Simulation summary

formula; symmetry; case; functional; remark; result
orthorhombic Si2Te; Cmcm, orthorhombic; -; SCAN+rVV10; -; density of states N(E) averaged over approximately EF ± 0.2 eV 0.087 states/eV per atom
cubic CoCr2; Fd-3m, cubic; -; optPBE-vdW; -; density of states N(E) averaged over approximately EF ± 0.2 eV 1.122 states/eV per atom
hexagonal Al2PtRhTi2; P-6m2, hexagonal; -; rev-vdW-DF2; -; density of states N(E) averaged over approximately EF ± 0.2 eV 0.578 states/eV per atom
Nb3Se2Te4; P3m1; -; HISS; -; density of states N(E) averaged over approximately EF ± 0.2 eV 0.807 states/eV per atom
tetragonal Cu2InO2ScTe2; P4mm, tetragonal; at p = 15 GPa; PBEsol; -; density of states N(E) averaged over approximately EF ± 0.2 eV 0.192 states/eV per atom
trigonal CGeSi6; P3m1, trigonal; ε_biax = +1.5% in the (0001) plane; r2SCAN+rVV10; -; density of states N(E) averaged over approximately EF ± 0.2 eV 0.059 states/eV per atom
tetragonal BaLi4Pt2; I4/mmm, tetragonal; cell parameters taken from BaPt2Au4; mBEEF; -; density of states N(E) averaged over approximately EF ± 0.2 eV 0.559 states/eV per atom
trigonal Al2ScSi2; P-3m1, trigonal; -; LAK; -; density of states N(E) averaged over approximately EF ± 0.2 eV 0.340 states/eV per atom
tetragonal ScSiZn2; P4/mmm, tetragonal; -; r2SCAN; -; "density of states N(E) averaged over approximately EF ± 0.2 eV 0.251 states/eV per atom; Fermi velocity averaged over the Fermi surface 8.926 10⁵ m/s; intraband plasma frequency ωp (isotropic average) 5.967 eV; ab-plane unscreened plasma frequency 6.338 eV; intraband plasma frequency ωp (E ∥ c) 5.146 eV; product of resistivity and electron mean free path, averaged over directions 13.28 10⁻¹⁶ Ω m²"
ZrCoNiSi2; I-4m2; +1% uniaxial strain along [001]; HISS; -; "density of states N(E) averaged over approximately EF ± 0.2 eV 0.224 states/eV per atom; spin polarization P close to the Fermi level 15.41 %; maximum local spin moment 1.621 μ_B; elastic strain energy 0.890 meV per atom; stress along the uniaxial loading direction (positive for tension) 2.142 GPa"
CrB-type YGe; Cmcm; -1.2% uniaxial strain along [100]; r2SCAN; -; "density of states N(E) averaged over approximately EF ± 0.2 eV 0.472 states/eV per atom; Fermi velocity averaged over the Fermi surface 4.837 10⁵ m/s; elastic strain energy 1.205 meV per atom; stress along the uniaxial loading direction (positive for tension) -1.473 GPa"
hexagonal N5Ta3V2; P-6m2, hexagonal; -; OFR2; -; density of states N(E) averaged over approximately EF ± 0.2 eV 0.090 states/eV per atom
BaAg2ZnSn; Imm2; -; r2SCAN-L; -; density of states N(E) averaged over approximately EF ± 0.2 eV 0.347 states/eV per atom
tetragonal Ga2TaTi4V; I4/mmm, tetragonal; ε_biax = +1% in the (001) plane; r2SCAN; -; "density of states N(E) averaged over approximately EF ± 0.2 eV 0.943 states/eV per atom; spin polarization P close to the Fermi level -21.31 %; maximum local spin moment 2.079 μ_B; elastic strain energy 0.777 meV per atom; average in-plane stress (tensile positive) 0.930 GPa"
hexagonal Al3RhSn2Zr3; P-62m, hexagonal; -; r2SCAN; -; density of states N(E) averaged over approximately EF ± 0.2 eV 0.800 states/eV per atom
orthorhombic Ir2RuW; Amm2, orthorhombic; -; PBEsol; -; "density of states N(E) averaged over approximately EF ± 0.2 eV 0.415 states/eV per atom; Hill shear modulus 226.5 GPa; aggregate Young's modulus Y (VRH) 565.8 GPa; Hill-averaged Poisson ratio 0.249; aggregate compressional wave velocity VP 5.870 km/s; isotropic aggregate VS 3.393 km/s"
orthorhombic NPtTi3; Pmmm, orthorhombic; -; PBEsol; -; density of states N(E) averaged over approximately EF ± 0.2 eV 0.885 states/eV per atom
tetragonal NbTaTi; I4mm, tetragonal; -; HSE06; -; "density of states N(E) averaged over approximately EF ± 0.2 eV 1.428 states/eV per atom; Fermi velocity averaged over the Fermi surface 3.666 10⁵ m/s"
orthorhombic Mo2Si4TaV; Pmm2, orthorhombic; -; r2SCAN+D3(BJ)+SOC; -; density of states N(E) averaged over approximately EF ± 0.2 eV 0.516 states/eV per atom
hexagonal AlCZr2; P63/mmc, hexagonal; cell parameters taken from Ti2AlC; r2SCAN; -; density of states N(E) averaged over approximately EF ± 0.2 eV 0.605 states/eV per atom
Hf3Zn2In; P4/mmm; -; r2SCAN; -; density of states N(E) averaged over approximately EF ± 0.2 eV 0.728 states/eV per atom
tetragonal AgNiSc2; P4/mmm, tetragonal; -; PBEsol+SOC; -; density of states N(E) averaged over approximately EF ± 0.2 eV 0.788 states/eV per atom
tetragonal Si2Ta2Zr; P4/mbm, tetragonal; -; WC; -; density of states N(E) averaged over approximately EF ± 0.2 eV 0.249 states/eV per atom
cubic MoVW2; Fm-3m, cubic; cell parameters taken from Nb2VMo; AM05; -; "density of states N(E) averaged over approximately EF ± 0.2 eV 0.470 states/eV per atom; Fermi velocity averaged over the Fermi surface 6.654 10⁵ m/s"
Zr2CS MAX phase; P63/mmc; -; rSCAN; -; density of states N(E) averaged over approximately EF ± 0.2 eV 0.213 states/eV per atom
Ge5Si2C; Cmm2; at 16 GPa; AM05; -; density of states N(E) averaged over approximately EF ± 0.2 eV 0.055 states/eV per atom
orthorhombic CaGeSi; Imma, orthorhombic; -; rVV10; -; density of states N(E) averaged over approximately EF ± 0.2 eV 0.375 states/eV per atom
tetragonal GaLa2Y; P4/mmm, tetragonal; cell parameters taken from La2YSn; PBEsol; doubtful; density of states N(E) averaged over approximately EF ± 0.2 eV 1.143 states/eV per atom
orthorhombic CrNb5; Cmmm, orthorhombic; ε_biax = -3.6% in the (010) plane; HSE06; -; "density of states N(E) averaged over approximately EF ± 0.2 eV 0.878 states/eV per atom; elastic strain energy 14.09 meV per atom; average in-plane stress (tensile positive) -3.085 GPa"
Y2In2Se; R-3m; -; HSE12; -; density of states N(E) averaged over approximately EF ± 0.2 eV 0.186 states/eV per atom
tetragonal FeGe3La; I4mm, tetragonal; -; MS0; -; density of states N(E) averaged over approximately EF ± 0.2 eV 0.443 states/eV per atom
orthorhombic N4NbTa2V; Pmm2, orthorhombic; -; rVV10; -; density of states N(E) averaged over approximately EF ± 0.2 eV 0.074 states/eV per atom